tetragonal Cu1 Ge4 Ir1 in I4/mcm, #140 by r2SCAN => volume per atom 15.9 Å³/atom
TlPb2NpCl8 in P2/m by r²SCAN+U => dNN(Np–Cl) 2.75 angstrom, dNN(Pb–Cl) 2.82 angstrom, dNN(Tl–Cl) 3.12 angstrom